{"formula": "LaKSe2", "sg": "R-3m", "xc": "DD-r2SCANH with spin-orbit coupling", "excess of the smallest direct bandgap over the fundamental bandgap at the DD-r2SCANH level [eV]": 0.43}
{"formula": "CsPbF3", "sg": "R3c", "xc": "DD-r2SCANH with spin-orbit coupling", "excess of the smallest direct bandgap over the fundamental bandgap at the DD-r2SCANH level [eV]": 0.03}
{"formula": "Li2Zn2Ga3P5", "sg": "I-4m2", "xc": "DD-r2SCANH with spin-orbit coupling", "excess of the smallest direct bandgap over the fundamental bandgap at the DD-r2SCANH level [eV]": 0.13}
{"formula": "ordered KBr0.5Cl2.5", "sg": "R-3m", "xc": "DD-r2SCANH with spin-orbit coupling", "excess of the smallest direct bandgap over the fundamental bandgap at the DD-r2SCANH level [eV]": 0.27}
{"formula": "SbCl2F", "sg": "P-1", "xc": "DD-r2SCANH with spin-orbit coupling", "excess of the smallest direct bandgap over the fundamental bandgap at the DD-r2SCANH level [eV]": 0.55}
{"formula": "SrLuCuTe3", "sg": "Cmcm", "xc": "DD-r2SCANH with spin-orbit coupling", "excess of the smallest direct bandgap over the fundamental bandgap at the DD-r2SCANH level [eV]": 0.31}
{"formula": "MgLuLiN2", "sg": "P3m1", "xc": "DD-r2SCANH with spin-orbit coupling", "excess of the smallest direct bandgap over the fundamental bandgap at the DD-r2SCANH level [eV]": 0.64}
{"formula": "CuCsC4O4", "sg": "Cm", "xc": "DD-r2SCANH with spin-orbit coupling", "excess of the smallest direct bandgap over the fundamental bandgap at the DD-r2SCANH level [eV]": 0.21}